compound; symmetry; method; R at λ = 450 nm [%]; R at λ = 550 nm [%]; R at λ = 633 nm [%]; R at λ = 650 nm [%]
RuNi4Ti5; P4/mmm, no. 123; r2SCAN; 51; 43; 37; 38
AgNa3Ge; Cmcm, no. 63; r2SCAN; 53; 49; 53; 53
Pd6Sr2SiP; R-3m, no. 166; r2SCAN; 48; 48; 47; 46
Ga2Pd8Ge; C2/m, no. 12; r2SCAN; 50; 56; 59; 59
Rh2NiCaC; P4/mmm, no. 123; r2SCAN; 49; 57; 63; 63
Mn3SiC; Cmcm; r2SCAN; 50; 50; 51; 51
Pd6MgLa; P4/mmm, no. 123; r2SCAN; 52; 47; 48; 49
Sc6Ru5Ir; Immm; r2SCAN; 40; 42; 32; 30